Calculated properties

## In4AlGaAs6 (space group Cm)
B3LYP results
remark: doubtful: it includes the strain energy of another functional's geometry
energy of mixing from In2GaAs3 and In2AlAs3 in the Imm2 structure: 0.521 meV/atom